| formula | symmetry | system | functional | remark | result |
|---|---|---|---|---|---|
| In₃Ga₂AlSb₆ | No. 115 | Cd_{Ga}, site fraction 1/4 | LDA | - | calculated energy gap between occupied and unoccupied states 0.000 eV |
| Ca₃MnN₃ | No. 63 | V_{N}⁰ (6-fold site), 56 atoms/cell | r2SCAN+rVV10 | - | largest local magnetic moment (spin contribution) 2.934 μB |
| Nb₃GaN | No. 63 | - | PET-OMat-S (machine-learned potential) | - | bulk modulus B 186 GPa |
| FeIrO₄ | No. 109 | V_{O}⁰ (next to 1 Fe and 2 Ir), 24 atoms/cell | PBEsol | - | electronic DOS in a window of about ±0.4 eV centered on the Fermi energy 0.575 states/eV per atom; electron spin polarization in an energy window around EF 1.97 %; total spin magnetic moment of the cell 0.286 μB; largest local magnetic moment (spin contribution) 1.537 μB |
| ZrAu₂Ga(110) surface | No. 225 | 9.3 Å thick film | PBEsol | - | electronic DOS in a window of about ±0.2 eV centered on the Fermi energy 0.680 states/eV per atom |
| La₃RhIn₃Si₂ | No. 157 | In_{La}⁰, 27 atoms/cell | r2SCAN+SOC | doubtful: the average over energy may be far from the value at the Fermi level itself, and can even change the other way | electronic DOS in a window of about ±0.4 eV centered on the Fermi energy 0.396 states/eV per atom |
| Ba₄CaTe₅(11-20) surface | No. 166 | 9.6 Å thick film | MS0 | - | VBM depth below vacuum 4.25 eV |
| InGaNAs(11-20) surface | No. 160 | 5.6 Å thick film | HISS | - | VBM depth below vacuum 5.55 eV |
| Ti₂MoAl₅ | No. 123 | Mo_{Ti}⁰ (site 2 of 2), 32 atoms/cell | PBEsol | - | electronic DOS in a window of about ±0.4 eV centered on the Fermi energy 0.675 states/eV per atom |
| Cu3AgGa4O8 | R-3m | - | MACE-MPA-0 (machine-learned potential) | - | atomic volume 11.8 Å3/atom |
| Hg₃ZnTe₄ | No. 160 | - | HISS | - | calculated direct gap Eg,dir 0.562 eV |
| CuTiGe(010) surface | No. 62 | 9.5 Å thick film | r²SCAN | - | electronic DOS in a window of about ±0.2 eV centered on the Fermi energy 0.659 states/eV per atom |
| double perovskite Ca₂ScSbO₆(010) surface | - | 5.6 Å thick film | r2SCAN+D3(BJ)-ATM | - | conduction band minimum below the vacuum level 2.70 eV |
| Hf₂RuAl₃ | No. 194 | - | r²SCAN | - | lattice parameter a 5.224 Å; lattice constant c 8.442 Å; mass per unit volume 8.971 g cm⁻³; average nearest-neighbor distance ⟨dNN⟩ 2.727 Å; separation of the closest pair of atoms 2.595 Å |
| Hf2TiVTa4Ge4 | Amm2 | - | HSE06 | - | formation enthalpy -0.50 eV atom⁻¹ |
| Cu₄As | No. 87 | - | PET-MAD-S 1.6 (machine-learned potential) | without LO-TO splitting | highest Γ-point phonon frequency 196 cm-1 |
| RuInO₄(001) surface | No. 13 | 5.2 Å thick film | r²SCAN | not the ground state | magnetization M 0.17 μB/atom |
| InSn(110) surface | No. 141 | 8.6 Å thick film | PBEsol | - | E_vac − EF 3.93 eV |
| YHfN₂ | No. 166 | - | PBEsol | - | frequency of the lowest Γ-point optical mode (negative values denote imaginary frequencies) 141.3 cm-1 |
| FeCoPt₄Ni₂ | No. 139 | - | MACE-MPA-0 (machine-learned potential) | - | elastic stiffness c44 112.2 GPa; VRH Poisson's ratio 0.318; polycrystalline longitudinal elastic wave velocity vl 4.628 km/s; polycrystalline transverse sound velocity 2.389 km/s; Debye temperature from elastic constants 333.2 K |
| Ca2Rh4NiB4 | Fmmm | Zr substituting for Ca, 1 in 8 | r2SCAN+SOC | doubtful: it includes the strain energy of another functional's geometry | ΔE_sub 0.56 eV |
| Ba₆IrO₂ | No. 12 | - | SOGGA | doubtful: it includes the strain energy of another functional's geometry | formation enthalpy -1.12 eV atom⁻¹ |
| SnZnSeTe | No. 186 | two-dimensional structure, 2-layer stack | rVV10 | doubtful | VBM depth below vacuum 6.02 eV |
| TiWNi2Si2 | P21/m | (100) surface, 12.1 Å film | optB86b-vdW | - | electronic DOS in a window of about ±0.2 eV centered on the Fermi energy 0.700 states/eV per atom |
| Y2Ni3TiGe4 | C222 | - | PBEsol | - | electronic DOS in a window of about ±0.4 eV centered on the Fermi energy 0.508 states/eV per atom |
| La₅Sn₃Cl | No. 193 | V_{Sn}⁰, 36-atom supercell, referenced to the pure elements | r²SCAN | - | defect formation energy 3.35 eV |
| PtNiCu2 | I4/mmm | Zn substituting for Ni, 1 in 8 | PBEsol | - | ΔE_sub -0.99 eV |
| AgAlO2 | P63/mmc | - | HSE06 | - | calculated direct gap Eg,dir 4.180 eV |
| MgYSn₂(100) surface | No. 139 | 6.8 Å thick film | SCAN+rVV10 | doubtful: it includes the strain energy of another functional's geometry | E_surf 0.88 J/m^2 |
| Pt₂Ag₃(110) surface | No. 84 | 8.9 Å thick film | optB88-vdW | doubtful: it includes the strain energy of another functional's geometry | E_surf 1.65 J/m^2 |
| Zn₂SnGeAs₄ | No. 82 | - | SevenNet-0 (machine-learned potential) | - | elastic stiffness c44 18.73 GPa; VRH Poisson's ratio 0.369; polycrystalline longitudinal elastic wave velocity vl 3.726 km/s; polycrystalline transverse sound velocity 1.698 km/s; Debye temperature from elastic constants 195.2 K |
| Y₃Ni₂Si₂(100) surface | No. 71 | 6.0 Å thick film | HSE06 | doubtful: it includes the strain energy of another functional's geometry | E_surf 1.54 J/m^2 |